First-principles data

DFT (r2SCAN) predicts that TiCuAl$_2$ [P4/mmm, #123] has a resistivity times mean free path, ρλ (mean over directions) of 13.09 10⁻¹⁶ Ω m², a resistivity times mean free path, ρλ (in the basal plane) of 15.33 10⁻¹⁶ Ω m², a resistivity times mean free path, ρλ (along c) of 10.12 10⁻¹⁶ Ω m², a Poisson's ratio (Hill average) of 0.229, a longitudinal speed of sound in a polycrystal of 7.096 km/s and a transverse speed of sound in a polycrystal of 4.206 km/s.